When Co_Zr in monoclinic ZrO₂ (charge -1, spin 2, about C1 symmetry, nucleus: Zr with 7 O at 2.05 to 2.29 Å, 3.82 Å from the atom with the most spin) is calculated with hybrid DFT (HSE06) (remark: hardly checked against measurements for such a metal; the isotropic part is numerically unsure by about 3 MHz; the isotropic part lacks core polarization), the isotropic ⁹¹Zr hyperfine coupling a is -5.32 MHz.
When La on Zr's site next to Y on Hf's site in HfZrO4 (Pc) (polar orthorhombic phase, Hf and Zr in alternate (001) planes, charge -1, spin 1/2, about C1 symmetry, nucleus: Zr with 7 O at 2.03 to 2.31 Å, 2.13 Å from the atom with the most spin) is calculated with hybrid DFT (HSE06) (remark: this charge is never the stable one; the isotropic part is numerically unsure by about 3 MHz; the isotropic part lacks core polarization), the isotropic ⁹¹Zr hyperfine coupling a is 15.4 MHz.